Compound, Symmetry, Case, Method, Remark, Result, expt.
rhombohedral Ag2CaPbCl6, R3, -, DFT (PBEsol), -, elastic constant C44 8.10 GPa; highest zone-centre vibration of the computed cell 228.7 cm⁻¹; Poisson's ratio (Hill average) 0.420; longitudinal speed of sound in a polycrystal 3.292 km/s; transverse speed of sound in a polycrystal 1.222 km/s; elastic Debye temperature 139.7 K, -
TaNiSi, P-62m, on the lattice of ZrNiSi, DFT (PBEsol), doubtful, phonon-limited resistivity at 300 K 212.1 μΩ cm, -
Sc2AlGa, P4/mmm, -, PET-OMAD-S (machine-learned potential), without LO-TO splitting, highest zone-center phonon frequency 337 cm-1, -
orthorhombic AuBiOSe, Cmme, -, MACE-MPA-0 (machine-learned potential), -, volume 20.2 Å³/atom, -
Fr2CaZnI6, P-3m1, -, DFT (PBEsol), -, elastic constant C13 3.74 GPa; elastic constant C33 25.72 GPa; elastic constant C44 0.39 GPa; Poisson's ratio (Hill average) 0.378, -
cubic MnSn, P2_13, -, DFT (PBEsol), -, net magnetic moment 1.10 μB/atom, -
orthorhombic CuSn3O4, Amm2, -, r2SCAN+rVV10, -, formation energy -1.18 eV/atom, -
Sc7InN8, P4/mmm, -, DFT (PBEsol), -, volume 11.3 Å³/atom, -
tetragonal Fr2NaH3, I4/mmm, -, DD-r2SCANH, -, calculated smallest direct gap 4.726 eV, -
trigonal SrCoO6Br, P312, +1% uniaxial strain parallel to [0001], DFT (PBEsol), without LO-TO splitting, highest zone-center phonon frequency 690 cm-1, -
Ta5NbC4, P4/m, at 6 GPa, CHGNet 0.3.0 (machine-learned potential), -, lowest optical phonon at the zone centre (negative if imaginary) 58.87 cm⁻¹, -
HfV2WN4, Pmm2, on the lattice of HfNb2WN4, r2SCAN meta-GGA, -, density of states within about 0.2 eV of the Fermi level 0.329 states/eV per atom, -
rhombohedral Ta2TiNb3, R-3m, -, mBEEF, -, volume 17.7 Å³/atom, -
rhombohedral InB3N3P, R3m, -, DFT (PBEsol), -, formation energy -0.21 eV/atom, -
tetragonal LiCdPS4, I-4, -, r2SCAN meta-GGA, -, static dielectric constant 7.9, -
SnGe2S6, C2/c, -, AM05, -, mean electron effective mass 0.44 m_e, -
Ba2La2O2Se3, C2/m, -, DFT-LDA, -, volume 26.0 Å³/atom, -
orthorhombic ordered RbCl0.2I0.8, Immm, -, r2SCAN meta-GGA, -, volume 47.7 Å³/atom, -
D022 TaPd3, I4/mmm, +2.4% uniaxial strain parallel to [100], EAM (force field), -, lowest optical phonon at the zone centre (negative if imaginary) 90.13 cm⁻¹, -
tetragonal MgSc2Se4, I-42m, in the unit cell of MgAl2Se4, DFT (PBEsol), -, static dielectric constant 9.4, -
cubic RhCd, P2_13, in the unit cell of RhSn, r2SCAN+rVV10, -, density of states within about 0.2 eV of the Fermi level 0.930 states/eV per atom, -
rhombohedral Y2Se3, R-3m, -, HSE06+D3, -, calculated smallest direct gap 3.215 eV, -
tetragonal Pt2CdAl, P4/mmm, -, r2SCAN+D3(BJ)-ATM+SOC, -, formation energy -0.77 eV/atom, -
V2MoCr, F-43m, -1.5% biaxial strain in the (001) plane, DFT (PBEsol), -, lowest optical phonon at the zone centre (negative if imaginary) 245.9 cm⁻¹, -
cubic TiS2, Fd-3m, -, BEEF-vdW, without LO-TO splitting, highest zone-center phonon frequency 365 cm-1, -
CaClI, C2/m, -, HSE06+D3, -, calculated band gap 5.38 eV, -
cubic CsKTe, F-43m, -, DFT (PBEsol), -, volume 50.9 Å³/atom, -
ZnBe4S2Se3, Imm2, -, DFT (PBEsol), -, formation energy -0.86 eV/atom, -
orthorhombic W2Nb, Cmmm, -, HSE06 hybrid DFT, -, density of states within about 0.2 eV of the Fermi level 0.364 states/eV per atom, -
tetragonal BaPtSi3, I4mm, -, DFT (PBEsol), -, resistivity from phonons at 300 K (in the basal plane) 20.44 μΩ cm; resistivity from phonons at 300 K (along c) 34.21 μΩ cm; electron-phonon coupling constant λ 0.459; electrons' mean free path at 300 K 7.559 nm, electron–phonon coupling constant 0.5 (BaNiSn3 type)
B1 PbTe, -, +2.25% uniaxial strain parallel to [110], r2SCAN meta-GGA, -, lowest optical phonon at the zone centre (negative if imaginary) -27.86 cm⁻¹, -
tetragonal VMnGa, I4mm, +1.5% uniaxial strain parallel to [001], DFT (PBEsol), -, calculated band gap 0.00 eV, -